First-principles data

an As vacancy near the interface of HfO2 on GaAs(110), 3.1 Å into the GaAs from interface 1, the upper (110) face of GaAs against HfO2, at a site bonded to 4 Ga
functional: HISS
remark: one site in one model; shallow levels aren't counted; the defect moves or rebonds away from this site
stable charge with the Fermi level at the VBM of GaAs: 1 e
stable charge with the Fermi level at the CBM of GaAs: -3 e